{"compound": "orthorhombic BaAuGe2 (barium gold germanide)", "space_group": "Cmcm, #63", "system": "(100) surface plane, 11.8 Å film", "method": "DFT-r2SCAN", "average DOS within approximately ±0.2 eV of the Fermi level [states/eV per atom]": 0.500}
{"compound": "hexagonal intermetallic CoCu2", "space_group": "P-6m2, #187", "system": "(11-20) surface plane, 7.4 Å film", "method": "DFT-PBEsol", "average DOS within approximately ±0.2 eV of the Fermi level [states/eV per atom]": 0.836, "maximum local spin moment [μB]": 1.817}
{"compound": "monoclinic Ga5AlNP5", "space_group": "Pm, #6", "system": "neutral nitrogen on the phosphorus site (site 2 of 5), 24-atom cell, from the pure elements", "method": "DFT-PBEsol", "ΔE_f [eV]": 0.39}
{"compound": "cubic PdSnS (palladium tin sulfide)", "space_group": "P2_13, #198", "system": "neutral vacant sulfur site, 24-atom cell, from the pure elements", "method": "SOGGA", "ΔE_f [eV]": 2.34}
{"compound": "orthorhombic TlInCdGeSe4", "space_group": "I222, #23", "method": "r2SCAN0", "cell volume per atom [Å3/atom]": 27.5}
{"compound": "orthorhombic magnesium aluminum oxide", "space_group": "Cmcm, #63", "system": "tellurium replacing aluminum, 1 in 12", "method": "DFT-HSE06", "energy of substitution [eV]": 10.52}
{"compound": "rhombohedral Rb2MnHgCl6 (rubidium manganese mercury chloride)", "space_group": "R-3, #148", "system": "(11-20) surface plane, 10.9 Å film", "method": "r2SCAN+rVV10", "remark": "not the ground state", "ionisation energy [eV]": 6.34}
{"compound": "rhombohedral AgSnCl3 (silver tin chloride)", "space_group": "R-3, #148", "system": "(10-10) surface plane, 4.1 Å film", "method": "DFT-HSE06", "calculated minimum direct band gap [eV]": 4.225}
{"compound": "rhombohedral ordered TiPtGe0.5Si0.5", "space_group": "R3m, #160", "system": "hafnium replacing titanium (site 1 of 4), 25% Hf", "method": "SCAN+rVV10", "calculated largest spacing between adjacent energy levels near the Fermi level [eV]": 1.271, "calculated electronic gap between occupied and empty levels [eV]": 1.271}
{"compound": "hexagonal ordered Cs0.5Rb0.5YSe2", "space_group": "P-6m2, #187", "system": "(11-20) surface plane, 4.2 Å film", "method": "mBEEF", "calculated E_g [eV]": 3.21}
{"compound": "tetragonal BaMgBiF (barium magnesium bismuth fluoride)", "space_group": "P4/nmm, #129", "method": "PET-MAD-S 1.6 (machine-learned potential)", "bulk modulus B [GPa]": 37}
{"compound": "Ga5Al3P8", "space_group": "Cm", "system": "N substituting for P (site 4 of 8), 1 in 16", "method": "PET-OMat-S (machine-learned potential)", "energy of substitution [eV]": 0.73}
{"compound": "trigonal tantalum disilicide", "space_group": "P3_212, #153", "system": "magnesium replacing tantalum, 1 in 9", "method": "r2SCAN+rVV10", "average DOS within approximately ±0.4 eV of the Fermi level [states/eV per atom]": 0.259}
{"compound": "Pb5S4Te", "space_group": "Immm", "method": "DFT-HSE06", "calculated E_g [eV]": 0.64}
{"compound": "tetragonal Ta3TiVC5 (tantalum titanium vanadium carbide)", "space_group": "I4mm, #107", "system": "(110) surface plane, 4.4 Å film", "method": "DFT-HSE06", "calculated E_g [eV]": 0.00}
{"compound": "monoclinic CoTiRhSe4 (cobalt titanium rhodium selenide)", "space_group": "Cm, #8", "system": "(010) surface plane, 5.2 Å film", "method": "DFT-r2SCAN", "ionisation energy [eV]": 5.31}
{"compound": "tetragonal NiNbO4 (nickel niobium oxide)", "space_group": "I4_1md, #109", "system": "(100) surface plane, 9.8 Å film", "method": "HISS", "maximum local spin moment [μB]": 1.663}
{"compound": "tetragonal YZnRhGe2 (yttrium zinc rhodium germanide)", "space_group": "I-4m2, #119", "method": "SevenNet-0 (machine-learned potential)", "ΔE_f [eV per atom]": -0.64}
{"compound": "KNO2", "space_group": "P21/c", "system": "(010) surface, 4.8 Å film", "method": "DFT (LDA)", "ionisation energy [eV]": 5.32}
{"compound": "triclinic intermetallic V2Ni13", "space_group": "P-1, #2", "system": "(010) surface plane, 11.4 Å film", "method": "DFT-PBEsol", "surface energy σ [J/m^2]": 3.10}
{"compound": "tetragonal intermetallic LaY2Cu", "space_group": "P4/mmm, #123", "system": "(110) surface plane, 4.9 Å film", "method": "MACE-MPA-0 (machine-learned potential)", "surface energy σ [J/m^2]": 0.71}
{"compound": "trigonal ordered PtS0.25Se1.25Te0.5", "space_group": "P3m1, #156", "system": "arsenic replacing tellurium (site 1 of 2), 1 in 6", "method": "optB88-vdW", "average DOS within approximately ±0.4 eV of the Fermi level [states/eV per atom]": 0.293}
{"compound": "rhombohedral InGa2Al3As6 (indium gallium aluminum arsenide)", "space_group": "R3, #146", "system": "selenium replacing arsenic (site 2 of 4), 1 in 24", "method": "DFT-r2SCAN", "lattice constant a [Å]": 7.032, "unit-cell edge length c [Å]": 20.02, "mean distance between the dopant and its 4 nearest neighbours [Å]": 2.602, "per-atom volume change ΔV/V_0 [%]": 0.616}
{"compound": "orthorhombic intermetallic Ti6Cu4In5Pb", "space_group": "Amm2, #38", "method": "DFT-PBEsol", "remark": "doubtful: the cell and its end members may not have kept one structure", "E_mix (ref. Ti3Cu2In3 and Ti3Cu2Pb3, both P-62m) [meV per atom]": -7.280}
{"compound": "monoclinic CoPd3Si4 (cobalt palladium silicide)", "space_group": "Pm, #6", "system": "gallium replacing silicon (site 4 of 4), 1 in 16", "method": "r2SCAN+rVV10+SOC", "average DOS within approximately ±0.4 eV of the Fermi level [states/eV per atom]": 0.232}
{"compound": "orthorhombic intermetallic FeCo5Al6", "space_group": "Cmmm, #65", "method": "DFT-PBEsol", "Debye temperature from elastic wave velocities [K]": 681.3}
{"compound": "Y2Cu4GaAl3", "space_group": "P-4m2", "system": "Ge substituting for Ga, 1 in 4", "method": "r2SCAN+rVV10", "energy of substitution [eV]": -0.07}
{"compound": "rhombohedral intermetallic PtPdNi2", "space_group": "R3m, #160", "method": "SevenNet-0 (machine-learned potential)", "cell volume per atom [Å3/atom]": 13.4}
{"compound": "rhombohedral ZnMoF6 (zinc molybdenum fluoride)", "space_group": "R-3, #148", "method": "DFT-HSE06", "maximum local spin moment [μB]": 1.302}
{"compound": "HfZrBi", "space_group": "I4mm", "system": "neutral Zr vacancy, 27-atom cell", "method": "DFT-r2SCAN", "avg. 1NN radial relaxation around the defect (+ outward, − inward) [Å]": -0.030, "maximum host-atom displacement [Å]": 0.077}
{"compound": "orthorhombic WSSe", "space_group": "Pnma, #62", "method": "HSE06+D3(BJ)", "remark": "doubtful: it includes the strain energy of another functional's geometry", "ΔE_f [eV per atom]": -0.81}
{"compound": "tetragonal intermetallic TaRh8", "space_group": "I4/mmm, #139", "system": "(110) surface plane, 11.4 Å film", "method": "DFT-r2SCAN", "work function [eV]": 4.76}